First-principles data

At the r2SCAN level, P21/c-HfO2 (clamped to the polar phase's (111) plane at +3% biaxial strain, in its own lowest orientation) (remark: not checked against measurements) shows a minimum pseudocubic lattice parameter of 4.971 Å, an intermediate-length cell edge in the pseudocubic setting of 5.145 Å and a longest pseudocubic lattice parameter of 5.329 Å. At the HSE06 level, the zinc–iron complex (Zn(Si)–Fe(i)) in Si (charge 0, spin 2, about Cs symmetry, nucleus: Zn with 4 Si at 2.29 to 2.48 Å and 1 Fe at 2.41 Å, part of the defect, 2.41 Å from the atom with the most spin) (remark: the isotropic part lacks core polarization) shows an isotropic part of the zinc-67 hyperfine coupling of -3.90 MHz and an axial component (A∥ − A_iso)/2 of the ⁶⁷Zn hyperfine tensor of -0.95 MHz. According to DD-PBE0, N occupying the oxygen site in a-InGaZnO4 (at an O site originally bonded to In at 2.06 Å, Zn at 2.16 Å, In at 2.21 Å, In at 2.24 Å, Fermi level at the conduction band minimum, against ½N2 and ½O2) (remark: a learned potential made the glass; not checked against measurements, and a related check on crystals missed; a single hole may be bound too weakly; one site in one model) has an energy of formation for charge state 0 of 4.82 eV. At the transition-state theory on r²SCAN+rVV10 level, the reaction NH2* → NH* + H* (decomposition of an adsorbed fragment; the group's H moves to a surface C atom that is two bonds from its site) at two neighbouring top atoms (C-NH2 and bare C) on 4H-SiC (000-1) surface with the remaining sites H-covered (0.98 nm² cell) (remark: this method missed its lab check on barriers) shows a base-10 logarithm of the barrier-crossing rate constant in s⁻¹ at 1100 °C of 9.0, a base-10 logarithm of the barrier-crossing rate constant in s⁻¹ at 1350 °C of 9.7 and a base-10 logarithm of the barrier-crossing rate constant in s⁻¹ at 1600 °C of 10.1. At the TASK level, missing O atom with N added, near the boundary of amorphous Al2O3 on amorphous InGa3Zn2O8 (4.9 Å into the amorphous InGa3Zn2O8 from interface 1) (remark: one site in one model; the glass itself may hold the carrier; the same calculation in HSE06 missed its lab check) shows an E(+1/0) − E_V, with E_V of amorphous InGa3Zn2O8 of 0.91 eV and an E(0/-1) − E_V, with E_V of amorphous InGa3Zn2O8 of 1.78 eV. At the ωB97M-V/SMD//B3LYP-D4 level, the aqueous cleavage of the Si-O bond of Si(OH)3-OSi(OH)3 (a cluster model of SiO2) by water (helped by NH4⁺) (3 further explicit waters, etchant at 1 mol/L, associative path) (remark: this method missed its lab check) shows a Gibbs free energy barrier at 25 °C (largest rise from the reactants or any preceding minimum) of 83.7 kJ mol⁻¹, a base-10 logarithm of the per-bond Eyring rate in s⁻¹ at 25 °C and an etchant concentration of 1 mol L⁻¹ of -1.9 and a log_10 of the per-bond second-order Eyring rate constant (M⁻¹ s⁻¹) at 25 °C in the dilute limit of -1.9. At the HSE06 level, an O vacancy near the interface of SiO2 on 4H-SiC, polar (0001)/(000-1) faces (4.0 Å into the amorphous SiO2 from interface 1, the Si face, (0001), of 4H-SiC against SiO2, at a site bonded to 2 Si) (remark: one site in one model; one charge is only metastable; this method missed its lab check; includes rebonding) shows an optical charge-transition level from charge +1 to 0, relative to the 4H-SiC VBM of 2.64 eV, an E_relax after vertical transition (+1 → 0) of 2.88 eV and a ΔQ = (Σ m_i ΔR_i²)^½ between charge states +1 and 0 of 11.4 amu^½ Å. At the ωB97X-D3(BJ) level, gaseous BH2(SiMe3) (name: (trimethylsilyl)borane) shows a B partial atomic charge (Hirshfeld) of 0.07 e, a Hirshfeld net atomic charge of each hydrogen atom bonded only to the central boron atom of -0.06 e and a Hirshfeld charge on the trimethylsilyl ligand of 0.05 e. According to rev-vdW-DF2, the surface reaction Al(CH3)F2_ads → AlF2_ads + CH3_ads over Rh(211) (remark: this method puts whole depositions too far uphill) has a reaction energy E_rxn, non-interacting separate adsorbates of -0.54 eV. According to scalar-relativistic CCSD(T), a two-atom system of uncharged Mn and In in free space (lowest electronic state found, relative to the separate atoms) (remark: not checked against measurements) has a potential energy of interaction with the atoms 0.3 Å apart of 7879.7 eV, a potential energy of interaction with the atoms 0.35 Å apart of 5304.8 eV, a potential energy of interaction with the atoms 0.4 Å apart of 3704.5 eV, a potential energy of interaction with the atoms 0.45 Å apart of 2676.5 eV, a potential energy of interaction with the atoms 0.5 Å apart of 1974.2 eV and a potential energy of interaction with the atoms 0.6 Å apart of 1059.4 eV. At the PBEsol level, wurtzite AlN with Sc on 50% of the cation sites, with the dopants confined to every second basal plane (stress-free, Al24Sc24N48 cell, uniform polarization reversal through the layered hexagonal structure) shows a switched charge density along c divided by two (P_s) of 103.4 μC/cm². At the PBE0-D3(BJ) level, the gas-phase reaction B(NiPr2)3 → B(NiPr2)2 + NiPr2 shows a length of the B-N bond to the dissociating ligand before dissociation of 1.448 Å, a total WMBO to the leaving ligand of 1.11, a compliance-based force constant of the bond that breaks of 489 N/m, a Σq_Bader over the atoms of the leaving ligand, reactant state of -0.74 e and an electronic dissociation energy with fragments kept at their geometries in the reactant of 487 kJ mol⁻¹.